DFT results

formula; space group; system; functional; work function [eV]
Sc3Pd2In3 (10-10); P-62m; 19.2 Å thin film; DFT-r2SCAN; 3.61
Ti4RhPd (101); P4/mmm; 11.6 Å thin film; r2SCAN+D3(BJ)-ATM; 3.26
MgPdF4 (010); Cmmm; 13.3 Å thin film; DFT-r2SCAN; 6.42
BaAu2Si (110); I41/amd; 9.4 Å thin film; DFT-r2SCAN; 3.08
Ca5Zn4Ge; P4/mmm; (110) surface, 5.1 Å film; DFT-HSE06; 2.76
NiAs-type titanium monoselenide (11-20); -; 6.7 Å thin film; DFT-PBEsol; 3.95
Heusler FeCo2Ga (110); -; 6.0 Å thin film; DFT-PBEsol; 4.86
Sr2Au2Bi (110); Cmmm; 9.0 Å thin film; optB88-vdW; 2.91
SrIr2Si2 (100); I4/mmm; 16.4 Å thin film; DFT-r2SCAN; 4.11
MgTaRh2 (100); I4/mmm; 6.3 Å thin film; HISS; 4.45
HfNbCS (11-20); P-6m2; 8.3 Å thin film; DFT-HSE06; 3.62
Hf5CN4 (100); C2/m; 4.6 Å thin film; HSEsol; 4.41
Ni5Cu (101); P4/mmm; 4.8 Å thin film; DFT (LDA); 4.78
Fe5Sn; C2/m; (100) surface, 14.3 Å film; HSE12s; 3.71
SrNi2In2 (001); C2/m; 9.6 Å thin film; r2SCAN+rVV10; 4.11
NiCu3Al (11-20); R3m; 7.8 Å thin film; DFT-PBEsol; 4.51